First-principles data

Task: estimate the rev-vdW-DF2 result for Y2Ni3TiGe4 (C222).
Answer: density of states within about 0.4 eV of the Fermi level 0.522 states/eV per atom

Task: estimate the optB88-vdW result for W on the Na site (site 1 of 2) in C14 Laves phase Na2Ba (1 in 24).
Answer: density of states within about 0.4 eV of the Fermi level 0.895 states/eV per atom

Task: estimate the r²SCAN+rVV10 result for a neutral Y monovacancy in Y3Fe4Si4 (I-43m, #217) (33-atom cell).
Answer: density of states within about 0.4 eV of the Fermi level 0.848 states/eV per atom

Q: What does rVV10 give for neutral interstitial Se in Hf5S3Se5Te2 (P3m1, #156) (45-atom cell)?
A: The density of states within about 0.4 eV of the Fermi level is 0.288 states/eV per atom.

Q: What does HISS give for Ca2MgPt7P3 (I-4m2)?
A: The density of states within about 0.4 eV of the Fermi level is 0.222 states/eV per atom.

Task: estimate the r²SCAN result for a neutral N interstitial in VNi2Al3 (P4/mmm, #123) (24-atom cell).
Answer: density of states within about 0.4 eV of the Fermi level 0.460 states/eV per atom

Q: What does rMS-RPBEl give for Ca3Mg2Al (P2/m, #10)?
A: The density of states within about 0.4 eV of the Fermi level is 0.659 states/eV per atom.

Task: estimate the GGA-PBEsol result for Al on the Zn site (site 2 of 5) in TiAg3Zn12 (P4/mmm, #123) (8.33% Al).
Answer: density of states within about 0.4 eV of the Fermi level 0.380 states/eV per atom

Q: What does GGA-PBEsol give for Co3Ni2Cu3 (R3m, #160)?
A: The density of states within about 0.4 eV of the Fermi level is 0.990 states/eV per atom, the spin polarisation near the Fermi level is -46.25 % and the largest spin moment on one atom is 1.675 μB.

Q: What does HSE06 give for Pt7Ni (Fm-3m, #225) (remark: doubtful: the cells may be in different spin or electronic states, so their differences needn't come from the stated change)?
A: The density of states within about 0.4 eV of the Fermi level is 0.788 states/eV per atom, the spin polarisation near the Fermi level is -51.87 % and the largest spin moment on one atom is 1.313 μB.

Task: estimate the r²SCAN result for a neutral Nb monovacancy (site 3 of 5) in ordered NbAs0.375P0.625 (Cmm2, #35) (32-atom cell).
Answer: density of states within about 0.4 eV of the Fermi level 0.402 states/eV per atom

Q: What does mBEEF give for Cu3Sn (P63/mmc, #194)?
A: The density of states within about 0.4 eV of the Fermi level is 0.249 states/eV per atom.

Task: estimate the GGA-PBEsol result for ordered MnSi0.5Ge0.5 (P21, #4).
Answer: density of states within about 0.4 eV of the Fermi level 0.805 states/eV per atom, spin polarisation near the Fermi level -19.16 %, largest spin moment on one atom 1.092 μB and energy of mixing from MnSi and MnGe in the P213 structure 20.95 meV/atom

Q: What does r²SCAN give for C substituting for P in Mg2Cu3P (P63/mmc) (1 in 6)?
A: The density of states within about 0.4 eV of the Fermi level is 0.201 states/eV per atom.

Q: What does r²SCAN give for TiCu2 (P6/mmm, #191)?
A: The density of states within about 0.4 eV of the Fermi level is 0.658 states/eV per atom.

Q: What does rev-vdW-DF2 give for V substituting for Ta in TiTaSn4 (I4/mcm) (1 in 4)?
A: The density of states within about 0.4 eV of the Fermi level is 0.710 states/eV per atom.

Q: What does MS1 give for a neutral Ti monovacancy (15-fold site) in Ti4Al3 (Cmmm, #65) (28-atom cell)?
A: The density of states within about 0.4 eV of the Fermi level is 0.737 states/eV per atom.

Q: What does WC give for Ti3Al3Si2C4 (P-3m1)?
A: The density of states within about 0.4 eV of the Fermi level is 0.282 states/eV per atom.

Task: estimate the GGA-PBEsol result for Cd4PdPtCu6 (R-3m).
Answer: density of states within about 0.4 eV of the Fermi level 0.294 states/eV per atom

Task: estimate the HSE06 result for Co substituting for Ir in Ti6IrBi (Pm-3) (1 in 4).
Answer: density of states within about 0.4 eV of the Fermi level 0.588 states/eV per atom

Task: estimate the r²SCAN+SOC result for a neutral La vacancy in LaPtAs (P63/mmc) (24-atom cell).
Answer: density of states within about 0.4 eV of the Fermi level 0.390 states/eV per atom

Q: What does GGA-PBEsol give for a neutral Pd vacancy in ZrPdIn5 (P4/mmm) (28-atom cell)?
A: The density of states within about 0.4 eV of the Fermi level is 0.482 states/eV per atom.

Q: What does GGA-PBEsol give for Li substituting for V in AlB2-type VB2 (P6/mmm) (1 in 8)?
A: The density of states within about 0.4 eV of the Fermi level is 0.321 states/eV per atom.

Task: estimate the r²SCAN result for Ta2CoRu3 (R-3m).
Answer: density of states within about 0.4 eV of the Fermi level 1.146 states/eV per atom

Task: estimate the HSE12s result for Sn on the W site in BaW4O12 (Im-3m, #229) (1 in 8).
Answer: density of states within about 0.4 eV of the Fermi level 0.076 states/eV per atom

Task: estimate the r²SCAN result for a neutral Ru-on-Rh antisite in YRuRh2C (P4/mmm) (30-atom cell).
Answer: density of states within about 0.4 eV of the Fermi level 0.507 states/eV per atom

Q: What does LDA give for Ni2CuAl5 (P2, #3)?
A: The density of states within about 0.4 eV of the Fermi level is 0.313 states/eV per atom.

Task: estimate the rSCAN result for cubic ZrN.
Answer: density of states within about 0.4 eV of the Fermi level 0.319 states/eV per atom

Task: estimate the LDA result for N on the Se site (site 5 of 7) in W3ReSSe7 (Pm, #6) (14.3% N).
Answer: density of states within about 0.4 eV of the Fermi level 0.160 states/eV per atom, net spin moment of the cell 0.000 μB and largest spin moment on one atom 0.000 μB

Task: estimate the HSE06 result for LiUFe4P4 (Cmmm, #65).
Answer: density of states within about 0.4 eV of the Fermi level 0.413 states/eV per atom

Q: What does AM05 give for FeB-type HfSi?
A: The density of states within about 0.4 eV of the Fermi level is 0.282 states/eV per atom.

Task: estimate the r²SCAN result for Ru on the Fe site in ε-Fe3Ge (1 in 18).
Answer: density of states within about 0.4 eV of the Fermi level 0.540 states/eV per atom, spin polarisation near the Fermi level -22.03 %, net spin moment of the cell 41.4 μB and largest spin moment on one atom 2.550 μB